Simulation summary

Compound & Symmetry & Theory & Calculated band gap [eV] \\
\hline
GaHfOSe2 & R3m & hybrid DFT (HSE06) & 2.13 \\